Ta₄VNi in #38 was studied in LDA (remark: doubtful: it includes the strain energy of another functional's geometry), where its V₅Ni–Ta₅Ni mixing energy (Cmmm endmembers as reference) equals 7.922 meV atom⁻¹.
TaV₄Ni in #65 was studied in r2SCAN-L (remark: doubtful: it includes the strain energy of another functional's geometry), where its V₅Ni–Ta₅Ni mixing energy (Cmmm endmembers as reference) equals 14.93 meV atom⁻¹.